(001)-oriented Hf1 La2 Pt2 Zr1 surface (Ibam), film 7.0 angstroms in thickness | HSE06 hybrid DFT | work function φ 3.08 eV
Ag3 Au3 Cu2 In6 Ni1 (R3) | PET-OMat-S (machine-learned potential) | formation enthalpy -0.06 eV atom⁻¹